Computed values

With LAK with a full core hole on r²SCAN geometries, we obtain for an O atom (of a hydroxyl; neighbours In at 2.16 Å (which has 6 O), In at 2.25 Å (5 O); H at 0.981 Å; 0.98 Å from the defect) at interstitial H (charge +1; as a hydroxyl; nearest metals In at 2.6 Å, In at 2.6 Å, In at 2.6 Å, In at 2.8 Å and In at 3.4 Å) in amorphous indium zinc oxide with an atomic In:Zn ratio of 5:1 (1 eV broadening, energy scale calibrated to ZnO's measured peak) (remark: such values missed their lab check; a learned potential made the glass) an oxygen K-edge XAS onset (0.25 Mb cross-section threshold) of 533.00 eV, an E_centroid (O K-edge XAS, 528–548 eV) of 539.18 eV, an O K-edge XAS peak position (1st of 3 peaks) of 535.2 eV, an O K-edge photoabsorption peak location (no. 2 of 3) of 538.9 eV and an E_peak (O K-edge absorption, peak 3 of 3) of 545.4 eV.
Calculations on an O atom (of a hydroxyl; neighbours Ga at 1.86 Å (which has 4 O), Zn at 1.95 Å (4 O); H at 0.973 Å; 0.97 Å from the defect) at interstitial H (charge +1; as a hydroxyl; nearest metals Ga at 2.4 Å, Zn at 2.6 Å, Zn at 2.9 Å, Ga at 3.2 Å and Zn at 3.2 Å) in amorphous gallium zinc oxide with an atomic Ga:Zn ratio of 1:1 (1 eV broadening, energy scale calibrated to ZnO's measured peak) with r²SCAN with half a core hole (remark: such values missed their lab check; a learned potential made the glass; includes a lasting rearrangement of the glass) yield an oxygen K-edge XAS onset (0.25 Mb cross-section threshold) of 534.71 eV, an E_centroid (O K-edge XAS, 528–548 eV) of 540.39 eV, an O K-edge XAS peak position (1st of 2 peaks) of 538.9 eV and an O K-edge photoabsorption peak location (no. 2 of 2) of 545.5 eV.
With r²SCAN with half a core hole, we obtain for an O atom (neighbours Zn at 1.84 Å (which has 4 O), Zn at 1.90 Å (4 O), In at 2.09 Å (5 O)) in amorphous In-Zn oxide (In:Zn = 1:1) (defect-free, quenched sample 5, 1 eV broadening, energy scale calibrated to ZnO's measured peak) (remark: such values missed their lab check; a learned potential made the glass) an oxygen K-edge XAS onset (0.25 Mb cross-section threshold) of 531.24 eV, an E_centroid (O K-edge XAS, 528–548 eV) of 538.72 eV, an O K-edge XAS peak position (1st of 3 peaks) of 533.6 eV, an O K-edge photoabsorption peak location (no. 2 of 3) of 537.3 eV and an E_peak (O K-edge absorption, peak 3 of 3) of 541.7 eV.
Calculations on an O atom (neighbours Ga at 1.84 Å (which has 4 O), Zn at 2.05 Å (4 O), Zn at 2.14 Å (4 O), Zn at 2.21 Å (5 O)) in low-density non-crystalline InGaZnO4 (mass density 5.53 g/cm³) (defect-free, quenched sample 5, 1 eV broadening, energy scale calibrated to ZnO's measured peak) with LAK with a full core hole on r²SCAN geometries (remark: such values missed their lab check; a learned potential made the glass) yield an oxygen K-edge XAS onset (0.25 Mb cross-section threshold) of 531.43 eV, an E_centroid (O K-edge XAS, 528–548 eV) of 538.25 eV, an O K-edge XAS peak position (1st of 3 peaks) of 534.0 eV, an O K-edge photoabsorption peak location (no. 2 of 3) of 536.4 eV and an E_peak (O K-edge absorption, peak 3 of 3) of 544.7 eV.
Calculations on an O atom (neighbours Ga at 1.93 Å (which has 4 O), Ga at 1.93 Å (4 O), Zn at 1.99 Å (4 O), Zn at 2.20 Å (4 O); 2.36 Å from the defect) at an O vacancy (charge +2; the missing O was bonded to 1 In, 2 Ga and 1 Zn; nearest metals In at 2.2 Å, Ga at 2.3 Å, Ga at 2.3 Å, Zn at 2.4 Å and Ga at 3.2 Å) in amorphous oxide with a metal composition of In:Ga:Zn = 1:2:1 (1 eV broadening, energy scale calibrated to ZnO's measured peak) with LAK with a full core hole on r²SCAN geometries (remark: such values missed their lab check; a learned potential made the glass; includes a lasting rearrangement of the glass) yield an oxygen K-edge XAS onset (0.25 Mb cross-section threshold) of 533.16 eV, an E_centroid (O K-edge XAS, 528–548 eV) of 538.29 eV, an O K-edge XAS peak position (1st of 2 peaks) of 535.1 eV and an O K-edge photoabsorption peak location (no. 2 of 2) of 546.5 eV.
Calculations on a random O atom in amorphous gallium zinc oxide with an atomic Ga:Zn ratio of 5:1 (defect-free) with r²SCAN with a full core hole (remark: such values missed their lab check; a learned potential made the glass) yield an O K-edge onset (σ = 0.25 Mb, 1 eV broadening, calibrated to expt. ZnO peak, avg. of 64 sites) of 532.74 eV, an onset energy E_onset of the O K absorption edge at 0.25 Mb (smallest of 64 site values, 1 eV broadening, calibrated against the measured ZnO peak) of 531.57 eV, a highest site-resolved O K-edge NEXAFS onset (64 sites, threshold of 0.25 Mb, spectra broadened by 1 eV and calibrated to the experimental peak of ZnO) of 533.51 eV, a 1σ spread in the O K-edge onset energy across 64 sites of 0.43 eV, a photon energy at which the O K-edge cross-section first reaches 0.25 Mb, averaged over the 27 sites bonded to 2 Ga and 1 Zn (1 eV broadening, calibrated to the measured ZnO peak) of 532.56 eV and a mean O K-edge absorption onset over the 26 sites bonded to 3 Ga (cross-section threshold 0.25 Mb, 1 eV broadening, calibrated to the measured ZnO peak) of 532.95 eV.
Calculations on an O atom (neighbours Zn at 1.89 Å (which has 2 O), Zn at 1.92 Å (4 O), Zn at 1.95 Å (4 O); 2.8 Å from the defect) at an O vacancy (charge 0; the missing O was bonded to 4 Zn; nearest metals Zn at 1.4 Å, Zn at 1.4 Å, Zn at 1.7 Å, Zn at 3.1 Å and Zn at 3.4 Å) in amorphous gallium zinc oxide with an atomic Ga:Zn ratio of 1:2 (1 eV broadening, energy scale calibrated to ZnO's measured peak) with r²SCAN with half a core hole (remark: such values missed their lab check; a learned potential made the glass) yield an oxygen K-edge XAS onset (0.25 Mb cross-section threshold) of 531.01 eV, an E_centroid (O K-edge XAS, 528–548 eV) of 538.62 eV, an O K-edge XAS peak position (1st of 3 peaks) of 533.8 eV, an O K-edge photoabsorption peak location (no. 2 of 3) of 536.2 eV and an E_peak (O K-edge absorption, peak 3 of 3) of 539.8 eV.
With r²SCAN with a full core hole, we obtain for an O atom (neighbours Zn at 1.86 Å (which has 4 O), Zn at 1.90 Å (4 O), Zn at 1.90 Å (4 O)) in amorphous indium zinc oxide with an atomic In:Zn ratio of 1:2 (defect-free, quenched sample 6, 1 eV broadening, energy scale calibrated to ZnO's measured peak) (remark: such values missed their lab check; a learned potential made the glass) an oxygen K-edge XAS onset (0.25 Mb cross-section threshold) of 531.59 eV, an E_centroid (O K-edge XAS, 528–548 eV) of 538.51 eV, an O K-edge XAS peak position (1st of 3 peaks) of 535.1 eV, an O K-edge photoabsorption peak location (no. 2 of 3) of 537.2 eV and an E_peak (O K-edge absorption, peak 3 of 3) of 539.7 eV.
Calculations on the O atom (of those within 4 Å) whose 1s level changes most at an O vacancy (charge 0) in amorphous oxide with a metal composition of In:Ga:Zn = 1:4:1 with LAK with a full core hole on r²SCAN geometries (remark: such values missed their lab check; a learned potential made the glass; some sites may ionize in a larger cell; some sites include a lasting rearrangement of the glass) yield an O K-edge onset (σ = 0.25 Mb, 1 eV broadening, calibrated to expt. ZnO peak, avg. of 32 sites) of 532.07 eV, an onset energy E_onset of the O K absorption edge at 0.25 Mb (smallest of 32 site values, 1 eV broadening, calibrated against the measured ZnO peak) of 531.30 eV, a highest site-resolved O K-edge NEXAFS onset (32 sites, threshold of 0.25 Mb, spectra broadened by 1 eV and calibrated to the experimental peak of ZnO) of 533.19 eV, a 1σ spread in the O K-edge onset energy across 32 sites of 0.48 eV, a mean O K-edge absorption onset over the 8 sites bonded to 3 Ga (cross-section threshold 0.25 Mb, 1 eV broadening, calibrated to the measured ZnO peak) of 532.53 eV and a photon energy at which the O K-edge cross-section first reaches 0.25 Mb, averaged over the 8 sites bonded to 1 In and 2 Ga (1 eV broadening, calibrated to the measured ZnO peak) of 532.04 eV.
With LAK with a full core hole on r²SCAN geometries, we obtain for an O atom (neighbours Ga at 1.92 Å (which has 4 O), Ga at 2.00 Å (4 O), Zn at 2.06 Å (4 O), Zn at 2.26 Å (4 O); 2.39 Å from the defect) at an O vacancy (charge +2; the missing O was bonded to 1 Ga and 3 Zn; nearest metals Ga at 2.0 Å, Zn at 2.1 Å, Zn at 2.7 Å, Zn at 2.8 Å and Ga at 3.4 Å) in amorphous In-Ga-Zn oxide (In:Ga:Zn = 1:3:6) (1 eV broadening, energy scale calibrated to ZnO's measured peak) (remark: such values missed their lab check; a learned potential made the glass) an oxygen K-edge XAS onset (0.25 Mb cross-section threshold) of 532.43 eV, an E_centroid (O K-edge XAS, 528–548 eV) of 538.23 eV, an O K-edge XAS peak position (1st of 2 peaks) of 534.9 eV and an O K-edge photoabsorption peak location (no. 2 of 2) of 545.4 eV.
With r²SCAN with a full core hole, we obtain for an O atom (neighbours Ga at 1.86 Å (which has 4 O), Ga at 1.88 Å (5 O), In at 2.10 Å (5 O)) in amorphous In-Ga oxide (In:Ga = 1:2) (defect-free, quenched sample 1, 1 eV broadening, energy scale calibrated to ZnO's measured peak) (remark: such values missed their lab check; a learned potential made the glass) an oxygen K-edge XAS onset (0.25 Mb cross-section threshold) of 531.97 eV, an E_centroid (O K-edge XAS, 528–548 eV) of 539.06 eV, an O K-edge XAS peak position (1st of 4 peaks) of 534.1 eV, an O K-edge photoabsorption peak location (no. 2 of 4) of 536.0 eV, an E_peak (O K-edge absorption, peak 3 of 4) of 539.1 eV and an energy of the 4th of 4 peaks in the oxygen K-edge X-ray absorption spectrum of 541.7 eV.
With LAK with a full core hole on r²SCAN geometries, we obtain for an O atom (neighbours Ga at 1.83 Å (which has 4 O), Ga at 1.84 Å (4 O), Zn at 2.06 Å (4 O)) in amorphous In-Ga-Zn oxide (In:Ga:Zn = 2:3:1) (defect-free, quenched sample 1, 1 eV broadening, energy scale calibrated to ZnO's measured peak) (remark: such values missed their lab check; a learned potential made the glass) an oxygen K-edge XAS onset (0.25 Mb cross-section threshold) of 532.61 eV, an E_centroid (O K-edge XAS, 528–548 eV) of 538.45 eV, an O K-edge XAS peak position (1st of 2 peaks) of 535.6 eV and an O K-edge photoabsorption peak location (no. 2 of 2) of 537.7 eV.
With LAK with a full core hole on r²SCAN geometries, we obtain for an O atom (neighbours Zn at 1.97 Å (which has 4 O), In at 2.20 Å (5 O), In at 2.27 Å (7 O), In at 2.37 Å (6 O); 2.76 Å from the defect) at an O vacancy (charge +2; the missing O was bonded to 3 In; nearest metals In at 2.1 Å, In at 2.6 Å, In at 3.4 Å, In at 3.5 Å and In at 3.5 Å) in amorphous In-Zn oxide (In:Zn = 2:1) (1 eV broadening, energy scale calibrated to ZnO's measured peak) (remark: such values missed their lab check; a learned potential made the glass) an oxygen K-edge XAS onset (0.25 Mb cross-section threshold) of 531.30 eV, an E_centroid (O K-edge XAS, 528–548 eV) of 537.89 eV, an O K-edge XAS peak position (1st of 2 peaks) of 533.3 eV and an O K-edge photoabsorption peak location (no. 2 of 2) of 537.2 eV.
With r²SCAN with a full core hole, we obtain for the mean spectrum of 8 random O atoms in amorphous In-Ga-Zn oxide (In:Ga:Zn = 3:1:1) (defect-free, quenched sample 7, 1 eV broadening, energy scale calibrated to ZnO's measured peak) (remark: such values missed their lab check; a learned potential made the glass) an oxygen K-edge XAS onset (0.25 Mb cross-section threshold) of 531.84 eV, an E_centroid (O K-edge XAS, 528–548 eV) of 538.51 eV and an O K-edge XAS peak position (only peak) of 533.9 eV.
Calculations on the mean spectrum of 8 random O atoms in amorphous indium gallium oxide with an atomic In:Ga ratio of 1:1 (defect-free, quenched sample 8, 1 eV broadening, energy scale calibrated to ZnO's measured peak) with LAK with a full core hole on r²SCAN geometries (remark: such values missed their lab check; a learned potential made the glass) yield an oxygen K-edge XAS onset (0.25 Mb cross-section threshold) of 532.34 eV, an E_centroid (O K-edge XAS, 528–548 eV) of 538.63 eV, an O K-edge XAS peak position (1st of 2 peaks) of 534.5 eV and an O K-edge photoabsorption peak location (no. 2 of 2) of 537.9 eV.
Calculations on an O atom (neighbours Zn at 1.91 Å (which has 4 O), Zn at 1.99 Å (5 O), In at 2.16 Å (6 O), In at 2.28 Å (5 O)) in amorphous In-Zn oxide (In:Zn = 1:5) (defect-free, quenched sample 5, 1 eV broadening, energy scale calibrated to ZnO's measured peak) with r²SCAN with half a core hole (remark: such values missed their lab check; a learned potential made the glass) yield an oxygen K-edge XAS onset (0.25 Mb cross-section threshold) of 531.68 eV, an E_centroid (O K-edge XAS, 528–548 eV) of 538.81 eV, an O K-edge XAS peak position (1st of 3 peaks) of 533.3 eV, an O K-edge photoabsorption peak location (no. 2 of 3) of 539.2 eV and an E_peak (O K-edge absorption, peak 3 of 3) of 541.5 eV.